Calculated properties

## In₃AlAs₄ (indium aluminum arsenide) (space group No. 25)
PET-OMAD-S+D3(BJ) (machine-learned potential) results
elastic-constant Debye temperature T_D: 250.4 K

## CSi3 (space group Cmcm)
GFN1-xTB (tight binding) results
elastic-constant Debye temperature T_D: 692.0 K

## M-type LuTaO₄
PBE results
elastic-constant Debye temperature T_D: 389.6 K

## rock-salt CrN (space group No. 225)
PBEsol results
remark: not the ground state
elastic-constant Debye temperature T_D: 621.8 K